First-principles data

* Sr2ZrTaO6 (I4/m): r²SCAN mean atomic volume 13.5 Å^3/atom
* Pd3Ni3Ag2AuSn6 (R3), +2% biaxial strain in the (10-10) plane: HSE06 mean atomic volume 18.4 Å^3/atom
* MnAu9Cu2 (P4/mmm), at a pressure of 15 GPa: PET-OMat-S (machine-learned potential) mean atomic volume 15.3 Å^3/atom
* RbK5As2 (P3m1): MACE-MPA-0 (machine-learned potential) mean atomic volume 38.7 Å^3/atom
* Mg4ZnSSe4 (P1), uniaxial strain ε = -2% along [001]: r²SCAN mean atomic volume 24.6 Å^3/atom
* ZrZnPbAl (Pmmm), -0.8% biaxial strain in the (001) plane: PET-OMAD-S (machine-learned potential) mean atomic volume 19.0 Å^3/atom
* PdP2 (palladium diphosphide) (Pa-3): LDA mean atomic volume 15.1 Å^3/atom
* CTe2 (carbon ditelluride) (Ibam), at a pressure of 6 GPa: r²SCAN+D3(BJ) mean atomic volume 21.4 Å^3/atom
* RhCoAl2 (Fm-3m): PBEsol mean atomic volume 12.3 Å^3/atom
* FeCo4Ni3 (Pmm2): r²SCAN mean atomic volume 10.8 Å^3/atom
* YLuBi2 (P4/mmm): PET-OMat-S (machine-learned potential) mean atomic volume 31.2 Å^3/atom
* Pt2Co3Rh (Pmm2): MACE-MPA-0 (machine-learned potential) mean atomic volume 13.4 Å^3/atom